Calculated properties

C, substitutional B impurity in a sheet, in-plane biaxial strain ε = +3.2%, substitution fraction 1/32
functional: PBEsol
length of lattice vector a: 2.541 Å
height difference Δz between the highest and lowest atoms: 0.000 Å
⟨d_NN⟩ (dopant site, 3-fold coordination): 1.539 Å
change in the in-plane area per atom: 0.000 %

SnGe (space group P63mc), P substituting for Ge, 25% P
functional: r2SCAN
length of lattice vector a: 4.385 Å
length of lattice vector c: 6.851 Å
⟨d_NN⟩ (dopant site, 4-fold coordination): 2.605 Å
volumetric strain based on volume per atom: -0.887 %

Li2Ca2SbAs (space group Pmm2, No. 25)
functional: PBE
length of lattice vector a: 4.198 Å
b lattice parameter: 4.447 Å
length of lattice vector c: 7.699 Å
crystallographic density D_x: 3.359 g/cm³
mean nearest-neighbour distance: 2.755 Å
average distance d_avg from Sb to the 3 nearest atoms: 2.632 Å

TiCuAl4 (space group P4/nmm, No. 129), substitutional Ta on the Ti site, 1 out of 4
functional: PBE
length of lattice vector a: 4.017 Å
length of lattice vector c: 13.57 Å
⟨d_NN⟩ (dopant site, 8-fold coordination): 2.750 Å
volumetric strain based on volume per atom: -0.030 %

Al2PAs (space group P3m1, No. 156)
functional: PBEsol
length of lattice vector a: 3.933 Å
length of lattice vector c: 6.463 Å
crystallographic density D_x: 3.066 g/cm³
mean nearest-neighbour distance: 2.395 Å
average distance d_avg from P to the 4 nearest atoms: 2.389 Å

tetragonal LaOCl (space group P4/nmm), N substituting for O, 1 in 8
functional: PBE
length of lattice vector a: 4.165 Å
length of lattice vector c: 6.921 Å
⟨d_NN⟩ (dopant site, 4-fold coordination): 2.433 Å
volumetric strain based on volume per atom: 0.784 %

GeSiO4 (space group Cmmm, No. 65)
functional: PBEsol
length of lattice vector a: 6.084 Å
b lattice parameter: 6.141 Å
length of lattice vector c: 2.795 Å
crystallographic density D_x: 5.239 g/cm³
mean nearest-neighbour distance: 1.815 Å
average distance d_avg from Si to the 6 nearest atoms: 1.805 Å

gamma-AgI, substitutional Co on the Ag site, 1 out of 16
functional: r2SCAN
length of lattice vector a: 6.548 Å
⟨d_NN⟩ (dopant site, 4-fold coordination): 2.627 Å
volumetric strain based on volume per atom: -1.297 %

Bi3Se4 (space group R-3m)
functional: PBE+D3(BJ)
length of lattice vector a: 4.326 Å
length of lattice vector c: 36.77 Å
observed: a = 4.23, c = 40.5 Å (rhombohedral, related to tetradymite, hexagonal axes, electron diffraction)

KH2PO3Te (space group Cm), Si substituting for P, 1 in 4
functional: r2SCAN
length of lattice vector a: 6.660 Å
b lattice parameter: 6.464 Å
length of lattice vector c: 6.519 Å
⟨d_NN⟩ (dopant site, 3-fold coordination): 1.644 Å
volumetric strain based on volume per atom: 1.326 %

TiMoS4 (space group P-6m2, No. 187), substitutional Al on the Ti site, 1 out of 4
functional: PBE+D3(BJ)
length of lattice vector a: 3.217 Å
length of lattice vector c: 11.85 Å
⟨d_NN⟩ (dopant site, 6-fold coordination): 2.422 Å
volumetric strain based on volume per atom: -0.187 %

HfTiSi4 (space group Amm2)
functional: PBEsol
length of lattice vector a: 3.599 Å
b lattice parameter: 3.583 Å
length of lattice vector c: 13.88 Å